First-principles data

Pb2 S1 Te1 in P4/mmm, no. 123; PBE; ρ 7.533 g cm⁻³; mean nearest-neighbour distance 3.161 angstrom; average distance d$_{avg}$ from S to the 6 nearest atoms 3.163 angstrom; average distance d$_{avg}$ from Te to the 6 nearest atoms 3.163 angstrom